| Crystal | Symmetry | System | Theory | Remark | Substitution energy [eV] |
|---|---|---|---|---|---|
| hexagonal ordered NbS<sub>0.5</sub>Se<sub>1.5</sub> | No. 187 | antimony replacing niobium (site 1 of 3), 1 out of 12 | r2SCAN+D3(BJ)-ATM+SOC | doubtful: it includes the strain energy of another functional's geometry | 4.10 |
| tetragonal ordered Cd<sub>0.5</sub>Zn<sub>0.5</sub>O | No. 122 | copper replacing zinc, 1 out of 8 | vdW-DF-cx | doubtful: it includes the strain energy of another functional's geometry | 2.75 |
| L10 AuCu | - | lutetium replacing gold, 1 out of 16 | PBEsol | - | -1.03 |
| Sn3Si5Ge8 | P3m1 | In substituting for Si (site 1 of 5), 1 in 15 | r2SCAN+SOC | - | 0.12 |
| rhombohedral LaAlO3 | R-3c | Ti substituting for La, 1 in 8 | MS0 | doubtful: it includes the strain energy of another functional's geometry | 4.15 |
| monoclinic LaAlTe<sub>2</sub> | No. 6 | phosphorus replacing tellurium (next to 1 Al), 1 out of 12 | vdW-DF-C09 | doubtful: it includes the strain energy of another functional's geometry | 0.70 |
| monoclinic SnGe<sub>7</sub>Se<sub>3</sub>Te<sub>5</sub> | No. 6 | sulfur replacing tellurium (site 2 of 5), 1 out of 10 | PBEsol | - | -0.33 |
| cubic Ru<sub>4</sub>Cu<sub>3</sub>O<sub>12</sub> | No. 204 | sulfur replacing oxygen, 1 out of 24 | MACE-MPA-0 (machine-learned potential) | - | 2.02 |
| cubic MgO<sub>2</sub> | - | aluminum replacing magnesium, 1 out of 16 | r²SCAN | - | 1.34 |
| Zr3CN | R3m | Mo substituting for Zr (next to 3 N), 1 in 21 | r2SCAN+D3(BJ) | - | 1.86 |
| Cd3Tl2Sb3 | P-1 | Al substituting for Cd (3-fold site), 1 in 12 | PET-OMat-S (machine-learned potential) | - | 0.21 |
| Sr2Ag3Zn | Fmmm | Hf substituting for Sr (next to 8 Ag and 4 Zn), 1 in 12 | HSE06 | - | 2.06 |
| beta1-Cu3Al | Fm-3m | Cr substituting for Al, 1 in 8 | MS-PBEl | doubtful: it includes the strain energy of another functional's geometry | 1.58 |
| A15 Nb3Sn | Pm-3n | Li substituting for Nb, 1 in 24 | HSE06 | - | 0.46 |
| hexagonal WAl<sub>5</sub> | No. 182 | zinc replacing tungsten, 1 out of 8 | mBEEF | doubtful: it includes the strain energy of another functional's geometry | 2.13 |
| AgGa6Sn | P4/mmm | Au substituting for Ag, 1 in 4 | r²SCAN | - | -0.30 |